Boltzmann equation in PET-MAD, on a structure that the potential relaxed and DFT didn't gives Li₂ZnSnSe₄ [I4̄2m] (temperature: 300) a fractional contribution of the wave-like channel to κph at T = 300 K from the BTE using a machine-learning potential (MLP) of 0.78 %, a four-phonon scattering fraction for heat-carrying phonons at 300 K (BTE, MLIP) of 17.6 %, a thermal-conductivity-weighted median phonon mean free path at 300 K from the BTE with a machine-learning interatomic potential of 78.8 nm, a lattice thermal conductivity along the a axis at 300 K from the Boltzmann transport equation with a machine learning interatomic potential of 12.61 W/(m·K), a BTE-calculated LTC along the b axis at 300 K using a machine-learning force field (MLFF) of 12.61 W/(m·K) and a lattice thermal conductivity along [001] at 300 K obtained by solving the BTE with MLIP force constants of 5.85 W/(m·K).
r2SCAN meta-GGA predicts that Li₄OsO₅ [I4/m] has a largest atomic magnetic moment of 0.74 μB, a magnetization of 0.00 T and an energy gain of the FM state over the most stable alternative spin configuration of -135 meV per magnetic atom.
r²SCAN+rVV10 predicts that the (101) surface of SrY₂Se₄ [Pnma] has an E_surf of 0.80 J m⁻².
r2SCAN meta-GGA gives the (110) surface of Al2GeTe [I-42d] an E_surf of 0.68 J m⁻².
r2SCAN meta-GGA gives Ba₂ZnSb₂ [Ibam] a net magnetization of 0.00 Bohr magnetons per atom.
r2SCAN meta-GGA predicts that Fe₇Ir [Im3̄m] has a largest atomic magnetic moment of 2.92 μB, a magnetization of 2.38 T and an energy gain of the FM state over the most stable alternative spin configuration of 158 meV per magnetic atom.
r²SCAN+D4 predicts that La4Rh2Br3 [P-3m1] (remark: without scattering by electrons; metallic, and in good metals electrons carry most of the heat; the lattice part leaves out scattering by electrons, so may be too high) has a lattice thermal conductivity along the a axis at 300 K from the Boltzmann transport equation with r2SCAN of 2.48 W/(m·K), a κL along b at 300 K (r2SCAN, phonon BTE) of 2.48 W/(m·K), a κL,c(300 K) from DFT (r2SCAN) + phonon BTE of 0.32 W/(m·K), a κL (avg., isotopically pure, 300 K, r2SCAN-BTE) of 1.77 W/(m·K) and a r2SCAN Boltzmann-transport lattice thermal conductivity κl along the best-conducting direction at 300 K of 2.48 W/(m·K).
Boltzmann equation in the hybrid HSE06, with Ag's mass set to 63.5 predicts that AgZn₂GaSe₄ [I4̄2m] (temperature: 300, grain: 20, mass of: Ag, mass: 63.5) has an average lattice thermal conductivity at 300 K for a grain size of 20 nm (BTE, HSE06, atomic mass of one element changed) of 1.49 W/(m·K).
r2SCAN meta-GGA predicts that LaNi₂B₂ [C2/c] has a V/N of 13.1 Å³ per atom.
r2SCAN meta-GGA gives the (112) surface of LaCuAl₆ [P4/mmm] an electron work function of 4.26 eV.
G0W0 with spin-orbit coupling predicts that MgBeSe2 [I-42d] has a calculated bandgap energy of 4.43 eV.
r²SCAN, with independent particles gives Y₃ZrN₄ [Cmmm] a film extinction coefficient at 365 nm of 1.01 and a refractive index n of the film at 365 nm of 2.61.
HSE06 hybrid DFT gives TiSi₂O₆ [C2/c] a calculated bandgap energy of 5.31 eV.
Experimentally, RuP4 (P-1) has a band gap of 0.64 eV (h, triclinic, powder, 400 to 550 K, thermal gap, twice the resistivity activation energy, resistivity vs temperature). HSE06 hybrid DFT gives β-RuP₄ a calculated bandgap energy of 1.92 eV.
r²SCAN with the gap of HSE06, with independent particles predicts that CaB₂C₆ [Fmm2] has a highest principal refractive index n_max (λ → ∞) of 3.52 and a Wemple–DiDomenico oscillator energy of 2.1 eV.
r²SCANh, of the electrons alone, at long wavelengths gives Dy₁₂Ge₅S₂₈ [P1] a birefringence of 0.036 and a refractive index n of 2.566.